FePd$_3$Cu (100) (space group No. 63), 3.9 Å film by GGA-PBEsol (remark: doubtful) => spin polarisation in the vicinity of the Fermi level -53.87 %
Pd5CuAs (space group P4/mmm), neutral Pd vacancy (11-fold site), 28-atom cell by AM05 => density of states within about 0.4 eV of the Fermi energy 0.628 states/eV per atom
HfNb$_3$V$_2$N$_6$ (space group No. 156), zirconium at the hafnium position (Zr$_\text{Hf}$), 1 in 4 by r²SCAN (remark: doubtful) => substitutional energy 0.0 eV
NiWP$_2$ (10$\bar{1}$0) (space group No. 194), 5.7 Å film by LDA => vacuum work function 5.0 eV
Ti$_3$MoAl$_2$ (space group No. 164) by EAM (force field) => G$_{VRH}$ 30.71 GPa, Young's modulus (Voigt–Reuss–Hill average) 83.86 GPa, c$_{11}$ 165.7 GPa, c$_{12}$ 79.59 GPa, c$_{13}$ 64.54 GPa, c$_{33}$ 184.6 GPa
Hf$_4$Zr$_4$Ir$_4$Co$_3$Ni (space group No. 215) by r²SCAN+rVV10 (remark: not the ground state) => density of states within about 0.4 eV of the Fermi energy 0.603 states/eV per atom, spin polarisation in the vicinity of the Fermi level 17.58 %, maximum local spin moment 1.718 μ_B
SrLiAgO2 (space group P-4m2) by GGA-PBEsol => reciprocal of the direction-averaged inverse hole effective mass 0.785 mₑ
TiAl$_3$N$_4$ (100) (space group No. 139), 10.3 Å film by HSE => calculated energy band gap 0.0 eV
YbAl3B4O12 (space group R32), neutral B vacancy (site 2 of 2), 40-atom cell by r²SCAN+SOC (remark: 4f levels left out; 4f moments left out) => total magnetic moment per cell 3 μ_B, maximum local spin moment 0.802 μ_B, largest orbital moment magnitude on any atom 0.003 μ_B
BaZnIn (space group No. 12), neutral barium vacancy defect (VBa), 24-atom cell by r²SCAN => density of states within about 0.4 eV of the Fermi energy 0.632 states/eV per atom
Cs$_2$BaCd$_2$Te$_4$ (010) (space group No. 12), 9.4 Å film by GGA-PBEsol => VBM depth below vacuum 3.8 eV
Sn4Si12C4Ge11P (space group Cm) by LDA => density of states within about 0.4 eV of the Fermi energy 0.127 states/eV per atom